Calculated properties

Within r2SCAN, Au<sub>8</sub>Al<sub>2</sub>Bi (C2/m, #12) is found to have a N_5d(E<sub>F</sub>) of Au in states/(eV·Au atom) of 0.071, a N_3p(E<sub>F</sub>) of Al in states/(eV·Al atom) of 0.28, a N_6s(E<sub>F</sub>) of Bi in states/(eV·Bi atom) of 0.023 and a N_6p(E<sub>F</sub>) of Bi in states/(eV·Bi atom) of 0.53.
Y<sub>2</sub>RuIrGa<sub>4</sub> (Amm2, #38) was studied in r2SCAN, where its N_4d(E<sub>F</sub>) of Y in states/(eV·Y atom) equals 0.78, its N_4d(E<sub>F</sub>) of Ru in states/(eV·Ru atom) equals 1.13, its N_5d(E<sub>F</sub>) of Ir in states/(eV·Ir atom) equals 0.58, its N_4s(E<sub>F</sub>) of Ga in states/(eV·Ga atom) equals 0.043 and its N_4p(E<sub>F</sub>) of Ga in states/(eV·Ga atom) equals 0.46.
SrCa<sub>2</sub>LaTe<sub>4</sub> (P2/m, #10) was studied in r2SCAN+rVV10, where its N_4d(E<sub>F</sub>) of Sr in states/(eV·Sr atom) equals 0.29, its N_3d(E<sub>F</sub>) of Ca in states/(eV·Ca atom) equals 0.25, its N_5d(E<sub>F</sub>) of La in states/(eV·La atom) equals 1.16, its N_4f(E<sub>F</sub>) of La in states/(eV·La atom) equals 0.15, its N_5s(E<sub>F</sub>) of Te in states/(eV·Te atom) equals 0.002 and its N_5p(E<sub>F</sub>) of Te in states/(eV·Te atom) equals 0.039.
Within r2SCAN, Ba6Ag3Au (P21/m) is found to have a N_5d(E<sub>F</sub>) of Ba in states/(eV·Ba atom) of 0.81, a N_4d(E<sub>F</sub>) of Ag in states/(eV·Ag atom) of 0.019 and a N_5d(E<sub>F</sub>) of Au in states/(eV·Au atom) of 0.033.
ordered Ti<sub>3</sub>In<sub>0.5</sub>Ga<sub>0.5</sub> (P-6m2, #187) was studied in r2SCAN, where its N_3d(E<sub>F</sub>) of Ti in states/(eV·Ti atom) equals 0.53, its N_5s(E<sub>F</sub>) of In in states/(eV·In atom) equals 0.005, its N_5p(E<sub>F</sub>) of In in states/(eV·In atom) equals 0.11, its N_4s(E<sub>F</sub>) of Ga in states/(eV·Ga atom) equals 0.006 and its N_4p(E<sub>F</sub>) of Ga in states/(eV·Ga atom) equals 0.10.
Within r2SCAN, Ba<sub>2</sub>Mg<sub>3</sub>Al (R-3m, #166) is found to have a N_5d(E<sub>F</sub>) of Ba in states/(eV·Ba atom) of 1.28 and a N_3p(E<sub>F</sub>) of Al in states/(eV·Al atom) of 0.63.
Within r2SCAN, YIr<sub>2</sub>Al<sub>5</sub> (Immm, #71) is found to have a N_4d(E<sub>F</sub>) of Y in states/(eV·Y atom) of 0.48, a N_5d(E<sub>F</sub>) of Ir in states/(eV·Ir atom) of 0.44 and a N_3p(E<sub>F</sub>) of Al in states/(eV·Al atom) of 0.33.
Within r2SCAN, BaCo<sub>2</sub>Sn<sub>2</sub> (C2/c, #15) is found to have a N_5d(E<sub>F</sub>) of Ba in states/(eV·Ba atom) of 0.35, a N_3d(E<sub>F</sub>) of Co in states/(eV·Co atom) of 0.48, a N_5s(E<sub>F</sub>) of Sn in states/(eV·Sn atom) of 0.037 and a N_5p(E<sub>F</sub>) of Sn in states/(eV·Sn atom) of 0.36.
VMn3Ga2C2 (P3m1) was studied in r2SCAN, where its N_3d(E<sub>F</sub>) of V in states/(eV·V atom) equals 0.45, its N_3d(E<sub>F</sub>) of Mn in states/(eV·Mn atom) equals 0.43, its N_4s(E<sub>F</sub>) of Ga in states/(eV·Ga atom) equals 0.006, its N_4p(E<sub>F</sub>) of Ga in states/(eV·Ga atom) equals 0.088 and its N_2p(E<sub>F</sub>) of C in states/(eV·C atom) equals 0.022.
Fe<sub>2</sub>Rh<sub>5</sub>Ge (Pbam, #55) was studied in r2SCAN, where its N_3d(E<sub>F</sub>) of Fe in states/(eV·Fe atom) equals 0.25, its N_4d(E<sub>F</sub>) of Rh in states/(eV·Rh atom) equals 0.45, its N_4s(E<sub>F</sub>) of Ge in states/(eV·Ge atom) equals 0.047 and its N_4p(E<sub>F</sub>) of Ge in states/(eV·Ge atom) equals 0.14.
MnZrTe<sub>4</sub> (P2/m, #10) was studied in r2SCAN+rVV10, where its N_3d(E<sub>F</sub>) of Mn in states/(eV·Mn atom) equals 0.32, its N_4d(E<sub>F</sub>) of Zr in states/(eV·Zr atom) equals 0.49, its N_5s(E<sub>F</sub>) of Te in states/(eV·Te atom) equals 0.009 and its N_5p(E<sub>F</sub>) of Te in states/(eV·Te atom) equals 0.45.
Rb<sub>3</sub>PaU<sub>2</sub>Te<sub>6</sub> (C2/m, #12) was studied in r2SCAN+rVV10, where its N_6d(E<sub>F</sub>) of Pa in states/(eV·Pa atom) equals 0.28, its N_5f(E<sub>F</sub>) of Pa in states/(eV·Pa atom) equals 1.56, its N_6d(E<sub>F</sub>) of U in states/(eV·U atom) equals 0.41, its N_5f(E<sub>F</sub>) of U in states/(eV·U atom) equals 0.19, its N_5s(E<sub>F</sub>) of Te in states/(eV·Te atom) equals 0.002 and its N_5p(E<sub>F</sub>) of Te in states/(eV·Te atom) equals 0.041.
Within r2SCAN, Y<sub>8</sub>ZnIn<sub>3</sub> (P6<sub>3</sub>mc, #186) is found to have a N_4d(E<sub>F</sub>) of Y in states/(eV·Y atom) of 0.71, a N_3d(E<sub>F</sub>) of Zn in states/(eV·Zn atom) of 0.016, a N_5s(E<sub>F</sub>) of In in states/(eV·In atom) of 0.010 and a N_5p(E<sub>F</sub>) of In in states/(eV·In atom) of 0.20.
Mg<sub>14</sub>HfZn (P-6m2, #187) was studied in r2SCAN, where its N_5d(E<sub>F</sub>) of Hf in states/(eV·Hf atom) equals 1.96 and its N_3d(E<sub>F</sub>) of Zn in states/(eV·Zn atom) equals 0.003.
Ti<sub>5</sub>Ga<sub>2</sub>Al (I4/mmm, #139) was studied in r2SCAN, where its N_3d(E<sub>F</sub>) of Ti in states/(eV·Ti atom) equals 1.31, its N_4s(E<sub>F</sub>) of Ga in states/(eV·Ga atom) equals 0.029, its N_4p(E<sub>F</sub>) of Ga in states/(eV·Ga atom) equals 0.34 and its N_3p(E<sub>F</sub>) of Al in states/(eV·Al atom) equals 0.40.
MgPtIn<sub>4</sub> (I4/mcm, #140) was studied in r2SCAN, where its N_5d(E<sub>F</sub>) of Pt in states/(eV·Pt atom) equals 0.17, its N_5s(E<sub>F</sub>) of In in states/(eV·In atom) equals 0.10 and its N_5p(E<sub>F</sub>) of In in states/(eV·In atom) equals 0.36.
Within r2SCAN, Sc<sub>4</sub>Mg (I4/m, #87) is found to have a N_3d(E<sub>F</sub>) of Sc in states/(eV·Sc atom) of 0.87.
La<sub>3</sub>Ru<sub>2</sub>Ge<sub>4</sub> (C2/m, #12) was studied in r2SCAN, where its N_5d(E<sub>F</sub>) of La in states/(eV·La atom) equals 0.55, its N_4f(E<sub>F</sub>) of La in states/(eV·La atom) equals 0.082, its N_4d(E<sub>F</sub>) of Ru in states/(eV·Ru atom) equals 0.77, its N_4s(E<sub>F</sub>) of Ge in states/(eV·Ge atom) equals 0.032 and its N_4p(E<sub>F</sub>) of Ge in states/(eV·Ge atom) equals 0.27.
Within r2SCAN, ScHfZr<sub>4</sub> (Immm, #71) is found to have a N_3d(E<sub>F</sub>) of Sc in states/(eV·Sc atom) of 0.25, a N_5d(E<sub>F</sub>) of Hf in states/(eV·Hf atom) of 0.30 and a N_4d(E<sub>F</sub>) of Zr in states/(eV·Zr atom) of 0.52.
Within r2SCAN, IrPt2Ag (R-3m) is found to have a N_5d(E<sub>F</sub>) of Ir in states/(eV·Ir atom) of 1.21, a N_5d(E<sub>F</sub>) of Pt in states/(eV·Pt atom) of 0.79 and a N_4d(E<sub>F</sub>) of Ag in states/(eV·Ag atom) of 0.066.
Within r2SCAN, CrCo2Ni (P4/mmm) is found to have a N_3d(E<sub>F</sub>) of Cr in states/(eV·Cr atom) of 0.51, a N_3d(E<sub>F</sub>) of Co in states/(eV·Co atom) of 0.85 and a N_3d(E<sub>F</sub>) of Ni in states/(eV·Ni atom) of 0.30.
Sr<sub>2</sub>IrCu<sub>3</sub>Sn<sub>4</sub> (P-4m2, #115) was studied in r2SCAN, where its N_4d(E<sub>F</sub>) of Sr in states/(eV·Sr atom) equals 0.43, its N_5d(E<sub>F</sub>) of Ir in states/(eV·Ir atom) equals 0.98, its N_3d(E<sub>F</sub>) of Cu in states/(eV·Cu atom) equals 0.11, its N_5s(E<sub>F</sub>) of Sn in states/(eV·Sn atom) equals 0.055 and its N_5p(E<sub>F</sub>) of Sn in states/(eV·Sn atom) equals 0.44.
Within r2SCAN, Mg12In3Bi (P4/mmm) is found to have a N_5s(E<sub>F</sub>) of In in states/(eV·In atom) of 0.063, a N_5p(E<sub>F</sub>) of In in states/(eV·In atom) of 0.76, a N_6s(E<sub>F</sub>) of Bi in states/(eV·Bi atom) of 0.024 and a N_6p(E<sub>F</sub>) of Bi in states/(eV·Bi atom) of 0.36.
Within r2SCAN, ScInGe (Cmcm, #63) is found to have a N_3d(E<sub>F</sub>) of Sc in states/(eV·Sc atom) of 0.47, a N_5s(E<sub>F</sub>) of In in states/(eV·In atom) of 0.086, a N_5p(E<sub>F</sub>) of In in states/(eV·In atom) of 0.089, a N_4s(E<sub>F</sub>) of Ge in states/(eV·Ge atom) of 0.013 and a N_4p(E<sub>F</sub>) of Ge in states/(eV·Ge atom) of 0.28.
TiP-type zirconium monophosphide was studied in r2SCAN, where its N_4d(E<sub>F</sub>) of Zr in states/(eV·Zr atom) equals 0.53 and its N_3p(E<sub>F</sub>) of P in states/(eV·P atom) equals 0.051.
CaAg<sub>5</sub>Ga<sub>7</sub> (Imm2, #44) was studied in r2SCAN, where its N_3d(E<sub>F</sub>) of Ca in states/(eV·Ca atom) equals 0.32, its N_4d(E<sub>F</sub>) of Ag in states/(eV·Ag atom) equals 0.053, its N_4s(E<sub>F</sub>) of Ga in states/(eV·Ga atom) equals 0.094 and its N_4p(E<sub>F</sub>) of Ga in states/(eV·Ga atom) equals 0.27.
Within r2SCAN, HfPd<sub>5</sub> (C2/m, #12) is found to have a N_5d(E<sub>F</sub>) of Hf in states/(eV·Hf atom) of 0.33 and a N_4d(E<sub>F</sub>) of Pd in states/(eV·Pd atom) of 0.23.
FrInPb (P4/nmm) was studied in r2SCAN, where its N_5s(E<sub>F</sub>) of In in states/(eV·In atom) equals 0.097, its N_5p(E<sub>F</sub>) of In in states/(eV·In atom) equals 0.17, its N_6s(E<sub>F</sub>) of Pb in states/(eV·Pb atom) equals 0.015 and its N_6p(E<sub>F</sub>) of Pb in states/(eV·Pb atom) equals 0.44.
La<sub>12</sub>Co<sub>6</sub>Au (Im-3, #204) was studied in r2SCAN, where its N_5d(E<sub>F</sub>) of La in states/(eV·La atom) equals 0.77, its N_4f(E<sub>F</sub>) of La in states/(eV·La atom) equals 0.083, its N_3d(E<sub>F</sub>) of Co in states/(eV·Co atom) equals 0.66 and its N_5d(E<sub>F</sub>) of Au in states/(eV·Au atom) equals 0.046.
Within r2SCAN, BaEuZn<sub>2</sub>O<sub>2</sub>Se<sub>2</sub> (P3m1, #156) is found to have a N_5d(E<sub>F</sub>) of Ba in states/(eV·Ba atom) of 0.007, a N_5d(E<sub>F</sub>) of Eu in states/(eV·Eu atom) of 0.028, a N_4f(E<sub>F</sub>) of Eu in states/(eV·Eu atom) of 1.50, a N_3d(E<sub>F</sub>) of Zn in states/(eV·Zn atom) of 0.00, a N_2p(E<sub>F</sub>) of O in states/(eV·O atom) of 0.011 and a N_4p(E<sub>F</sub>) of Se in states/(eV·Se atom) of 0.009.
Within r2SCAN, La<sub>6</sub>CoRhIr<sub>2</sub> (R3, #146) is found to have a N_5d(E<sub>F</sub>) of La in states/(eV·La atom) of 0.45, a N_4f(E<sub>F</sub>) of La in states/(eV·La atom) of 0.049, a N_3d(E<sub>F</sub>) of Co in states/(eV·Co atom) of 0.35, a N_4d(E<sub>F</sub>) of Rh in states/(eV·Rh atom) of 0.14 and a N_5d(E<sub>F</sub>) of Ir in states/(eV·Ir atom) of 0.11.
Within r2SCAN, Gd<sub>2</sub>Ni<sub>3</sub>Si<sub>5</sub> (Ibam, #72) is found to have a N_5d(E<sub>F</sub>) of Gd in states/(eV·Gd atom) of 0.28, a N_4f(E<sub>F</sub>) of Gd in states/(eV·Gd atom) of 0.035, a N_3d(E<sub>F</sub>) of Ni in states/(eV·Ni atom) of 0.26 and a N_3p(E<sub>F</sub>) of Si in states/(eV·Si atom) of 0.16.